Relaxed structures from a DFT study of Ga on Si's site next to Mg on Si's site in SiC (P63mc); 4H polytype

They can include metastable forms, forms that only their symmetry keeps from distorting, and reference structures, such as a clean host or a free molecule. Many lattices were held, and may come from another functional. Learned potentials proposed many of the starting structures, and made any amorphous part.

A supercell with the defect (48 C, 1 Ga, 1 Mg and 46 Si atoms, net moment 3 μB), relaxed in r2SCAN:
96
Lattice="9.2337 5.3311 0 -9.2337 5.3311 0 0 5.3311 10.0772" pbc="T T T"
Si -1.511 2.632 0.026
Si 4.61 2.705 0.01
Si -6.191 5.315 0.007
Si 3.078 5.331 0.007
Si -1.531 8.028 0.007
Si 4.588 7.963 0.026
Si -0.002 10.659 0.007
C -1.522 2.654 1.91
C 1.539 2.66 1.886
C -6.162 5.325 1.887
C 0.005 5.326 1.884
C 3.076 5.325 1.894
C 6.155 5.334 1.888
C -4.617 8 1.893
C -1.539 8.001 1.893
C 1.538 7.991 1.885
C 4.599 7.986 1.91
C 0.001 10.657 1.895
C -3.08 5.33 2.064
Si 0.009 1.768 2.534
Si -4.634 4.431 2.529
Si -1.522 4.432 2.529
Si 1.541 4.434 2.522
Si 4.62 4.447 2.53
Si -6.159 7.103 2.516
Si -3.077 7.123 2.536
Si 0.003 7.103 2.515
Si 3.069 7.099 2.533
Si 6.156 7.111 2.522
Si -1.541 9.778 2.53
Si 1.535 9.764 2.523
C -1.528 4.446 4.426
C 1.541 4.434 4.41
C -6.165 7.101 4.397
C -3.077 7.12 4.433
C 0.012 7.101 4.398
C 3.078 7.102 4.419
C 6.157 7.12 4.404
C -4.613 9.775 4.421
C -1.541 9.776 4.421
C 1.538 9.765 4.411
C 4.609 9.777 4.425
C 0.002 12.433 4.42
Si -3.077 5.339 5.037
Si 0.01 5.331 5.039
Si 3.077 5.324 5.034
Si -7.696 7.991 5.04
Si -4.634 7.993 5.043
Si -1.521 7.993 5.044
Si 1.542 7.991 5.04
Si 4.617 8.002 5.032
Si 7.697 8.002 5.033
Si -3.077 10.681 5.047
Si 0.001 10.656 5.037
Si 3.069 10.663 5.038
C 0.013 5.322 6.924
C -4.715 7.945 6.89
C -1.44 7.943 6.891
C 1.558 7.992 6.927
C 4.615 8.028 6.913
C -6.162 10.653 6.915
C 0.007 10.653 6.916
C 3.065 10.652 6.922
C 6.156 10.672 6.927
C -3.076 10.773 6.918
C 1.521 13.322 6.927
C -1.535 13.361 6.913
Si -1.522 6.219 7.547
Si 1.541 6.218 7.549
Si -6.167 8.87 7.545
Ga -3.078 8.875 7.534
Si 0.011 8.871 7.546
Si 3.077 8.891 7.548
Si 6.157 8.9 7.547
Si 1.537 11.549 7.55
Si -4.638 11.583 7.515
Si -1.514 11.586 7.526
Si 4.6 11.552 7.545
Si 0.002 14.222 7.55
C -1.525 6.194 9.449
C 1.522 6.221 9.449
C -6.158 8.881 9.449
C 0.002 8.882 9.449
C 3.066 8.898 9.448
C 6.157 8.891 9.448
C 4.606 11.527 9.448
C 1.564 11.552 9.447
C -4.826 11.677 9.372
C -1.34 11.673 9.375
C 0.015 14.231 9.449
C -3.079 8.645 9.496
Mg -3.076 10.661 9.987
Si 1.537 7.996 10.076
Si 0.027 10.654 10.075
Si 6.158 10.667 10.072
Si 1.54 13.324 10.074

A supercell with the defect (48 C, 1 Ga, 1 Mg and 46 Si atoms, net moment 3 μB), relaxed in HSE06:
96
Lattice="9.2337 5.3311 0 -9.2337 5.3311 0 0 5.3311 10.0772" pbc="T T T"
Si -1.506 2.627 0.028
Si 4.607 2.712 0.011
Si -6.197 5.313 0.007
Si 0.036 5.317 0.002
Si 3.078 5.331 0.005
Si -1.53 8.038 0.011
Si 4.582 7.958 0.029
Si -0.002 10.66 0.006
C -1.521 2.653 1.911
C 1.539 2.66 1.886
C -6.162 5.325 1.887
C 0.006 5.325 1.885
C 3.076 5.326 1.894
C 6.156 5.334 1.888
C -4.618 8.001 1.894
C -1.539 8.002 1.894
C 1.538 7.991 1.885
C 4.598 7.985 1.911
C 0.001 10.657 1.895
C -3.079 5.331 2.066
Si 0.01 1.767 2.535
Si -4.638 4.429 2.531
Si -1.517 4.429 2.532
Si 1.543 4.433 2.523
Si 4.62 4.448 2.531
Si -6.159 7.103 2.516
Si -3.077 7.128 2.539
Si 0.004 7.103 2.516
Si 3.068 7.098 2.534
Si 6.156 7.111 2.522
Si -1.541 9.779 2.532
Si 1.535 9.763 2.524
C -1.528 4.446 4.424
C 1.541 4.434 4.411
C -6.165 7.1 4.397
C -3.077 7.12 4.432
C 0.012 7.1 4.397
C 3.078 7.102 4.42
C 6.157 7.12 4.405
C -4.613 9.775 4.422
C -1.541 9.776 4.423
C 1.539 9.765 4.412
C 4.609 9.777 4.423
C 0.003 12.433 4.421
Si -3.077 5.339 5.037
Si 0.01 5.332 5.04
Si 3.076 5.324 5.034
Si -7.696 7.991 5.041
Si -4.635 7.992 5.043
Si -1.52 7.992 5.044
Si 1.541 7.991 5.041
Si 4.616 8.003 5.031
Si 7.697 8.003 5.032
Si -3.077 10.681 5.048
Si 0.002 10.656 5.036
Si 3.069 10.663 5.038
C 0.014 5.321 6.924
C -4.716 7.944 6.89
C -1.439 7.943 6.891
C 1.558 7.992 6.928
C 4.614 8.029 6.913
C -6.162 10.653 6.916
C 0.007 10.654 6.917
C 3.064 10.652 6.922
C 6.156 10.672 6.927
C -3.076 10.773 6.922
C 1.521 13.323 6.928
C -1.535 13.362 6.913
Si -1.521 6.219 7.545
Si 1.54 6.218 7.549
Si -6.167 8.87 7.544
Ga -3.078 8.874 7.526
Si 0.01 8.87 7.545
Si 3.075 8.892 7.548
Si 6.156 8.9 7.546
Si 1.537 11.549 7.549
Si -4.639 11.585 7.508
Si -1.515 11.588 7.514
Si 4.599 11.551 7.544
Si 0.002 14.223 7.548
C -1.525 6.194 9.449
C 1.521 6.221 9.45
C -6.158 8.88 9.449
C 0.001 8.881 9.45
C 3.065 8.899 9.449
C 6.156 8.891 9.449
C 4.605 11.527 9.448
C 1.562 11.553 9.447
C -4.834 11.681 9.37
C -1.329 11.678 9.373
C 0.015 14.23 9.449
C -3.079 8.635 9.495
Mg -3.077 10.658 9.977
Si 1.538 7.995 10.075
Si 6.157 10.668 10.072
Si 1.54 13.324 10.073

A supercell with the defect (48 C, 1 Ga, 1 Mg and 46 Si atoms, net moment 3 μB), relaxed in PBEsol:
96
Lattice="9.2337 5.3311 0 -9.2337 5.3311 0 0 5.3311 10.0772" pbc="T T T"
Si -1.515 2.638 0.022
Si 4.613 2.699 0.007
Si -6.184 5.32 0.005
Si 3.079 5.332 0.008
Si -1.53 8.023 0.002
Si 4.591 7.968 0.021
Si -0.002 10.66 0.008
C -1.521 2.654 1.91
C 1.539 2.659 1.886
C -6.162 5.325 1.888
C 0.004 5.326 1.884
C 3.076 5.324 1.894
C 6.155 5.334 1.886
C -4.617 8 1.893
C -1.539 8.001 1.892
C 1.538 7.99 1.885
C 4.599 7.985 1.909
C 0.001 10.657 1.895
C -3.081 5.328 2.073
Si 0.009 1.768 2.533
Si -4.633 4.431 2.53
Si -1.525 4.432 2.528
Si 1.54 4.434 2.521
Si 4.619 4.446 2.528
Si -6.158 7.103 2.515
Si -3.077 7.12 2.535
Si 0.001 7.103 2.514
Si 3.069 7.098 2.531
Si 6.156 7.111 2.518
Si -1.542 9.777 2.527
Si 1.536 9.764 2.522
C -1.528 4.444 4.428
C 1.54 4.433 4.41
C -6.165 7.1 4.397
C -3.078 7.122 4.433
C 0.011 7.101 4.398
C 3.077 7.1 4.419
C 6.157 7.119 4.401
C -4.613 9.775 4.418
C -1.541 9.775 4.419
C 1.538 9.764 4.411
C 4.606 9.775 4.428
C 0.002 12.432 4.42
Si -3.078 5.338 5.033
Si 0.01 5.331 5.04
Si 3.076 5.323 5.033
Si -7.697 7.99 5.04
Si -4.633 7.994 5.041
Si -1.523 7.995 5.042
Si 1.541 7.991 5.04
Si 4.616 7.999 5.031
Si 7.697 8 5.032
Si -3.078 10.679 5.044
Si 0.001 10.655 5.036
Si 3.068 10.663 5.038
C 0.011 5.323 6.924
C -4.711 7.949 6.891
C -1.445 7.947 6.893
C 1.557 7.992 6.927
C 4.617 8.027 6.912
C -6.163 10.651 6.913
C 0.008 10.652 6.915
C 3.065 10.653 6.922
C 6.155 10.672 6.925
C -3.075 10.767 6.914
C 1.52 13.321 6.927
C -1.537 13.36 6.911
Si -1.525 6.219 7.549
Si -6.169 8.871 7.546
Ga -3.08 8.875 7.544
Si 0.012 8.873 7.548
Si 6.157 8.899 7.548
Si -4.641 11.579 7.525
Si -1.511 11.585 7.535
Si 4.602 11.551 7.548
Si 1.542 6.218 7.552
Si 3.078 8.889 7.551
Si 1.535 11.549 7.553
Si 0.001 14.221 7.553
C -1.524 6.196 9.449
C 1.522 6.221 9.449
C -6.159 8.881 9.447
C 0.004 8.883 9.448
C 3.067 8.898 9.447
C 6.159 8.893 9.447
C 4.606 11.526 9.447
C 1.566 11.552 9.448
C -4.82 11.675 9.372
C -1.345 11.671 9.374
C 0.017 14.234 9.449
C -3.078 8.657 9.492
Mg -3.073 10.67 10.005
Si 1.538 7.996 10.076
Si 0.021 10.659 10.072
Si 6.159 10.668 10.071
Si 1.539 13.324 10.074

A supercell with the defect (48 C, 1 Ga, 1 Mg and 46 Si atoms, net moment 3 μB), relaxed in RPBE:
96
Lattice="9.2337 5.3311 0 -9.2337 5.3311 0 0 5.3311 10.0772" pbc="T T T"
Si -1.513 2.636 0.024
Si 4.612 2.701 0.008
Si -6.186 5.318 0.005
Si 3.079 5.331 0.008
Si -1.53 8.025 0.004
Si 4.589 7.966 0.023
Si -0.002 10.66 0.008
C -1.521 2.653 1.911
C 1.539 2.659 1.886
C -6.161 5.325 1.887
C 0.004 5.326 1.883
C 3.076 5.324 1.895
C 6.155 5.334 1.887
C -4.617 8 1.893
C -1.539 8.001 1.893
C 1.538 7.99 1.885
C 4.598 7.985 1.91
C 0.001 10.656 1.896
C -3.081 5.329 2.071
Si 0.009 1.767 2.534
Si -4.633 4.431 2.53
Si -1.524 4.432 2.529
Si 1.54 4.433 2.521
Si 4.62 4.446 2.528
Si -6.158 7.103 2.514
Si -3.077 7.121 2.536
Si 0.002 7.103 2.514
Si 3.068 7.098 2.532
Si 6.156 7.111 2.519
Si -1.542 9.777 2.528
Si 1.536 9.764 2.522
C -1.528 4.445 4.427
C 1.54 4.433 4.41
C -6.165 7.1 4.396
C -3.077 7.122 4.433
C 0.011 7.1 4.397
C 3.077 7.1 4.419
C 6.157 7.12 4.401
C -4.613 9.775 4.419
C -1.541 9.775 4.419
C 1.538 9.764 4.41
C 4.607 9.775 4.427
C 0.002 12.432 4.42
Si -3.078 5.338 5.033
Si 0.01 5.331 5.039
Si 3.077 5.323 5.033
Si -7.697 7.99 5.04
Si -4.635 7.993 5.04
Si -1.522 7.994 5.041
Si 1.542 7.991 5.04
Si 4.616 8 5.031
Si 7.697 8 5.031
Si -3.078 10.68 5.044
Si 0.001 10.655 5.036
Si 3.068 10.663 5.038
C 0.013 5.322 6.924
C -4.718 7.945 6.889
C -1.439 7.943 6.89
C 1.559 7.992 6.927
C 4.616 8.028 6.913
C -6.162 10.651 6.913
C 0.007 10.652 6.915
C 3.064 10.652 6.922
C 6.155 10.673 6.926
C -3.075 10.775 6.914
C 1.519 13.321 6.927
C -1.537 13.362 6.912
Si -1.523 6.218 7.549
Si -6.17 8.871 7.546
Ga -3.079 8.876 7.543
Si 0.013 8.872 7.547
Si 6.157 8.9 7.548
Si 4.601 11.55 7.547
Si -4.641 11.582 7.522
Si -1.511 11.586 7.532
Si 1.542 6.218 7.551
Si 3.078 8.889 7.551
Si 1.535 11.548 7.552
Si 0.001 14.221 7.552
C -1.524 6.195 9.449
C 1.521 6.221 9.449
C -6.158 8.881 9.447
C 0.003 8.883 9.448
C 3.067 8.898 9.448
C 6.158 8.892 9.447
C 4.606 11.526 9.447
C 1.566 11.552 9.447
C -4.821 11.675 9.372
C -1.344 11.671 9.375
C 0.017 14.233 9.449
C -3.078 8.657 9.501
Mg -3.074 10.671 10.003
Si 1.537 7.996 10.075
Si 0.023 10.657 10.073
Si 6.158 10.668 10.071
Si 1.54 13.324 10.073
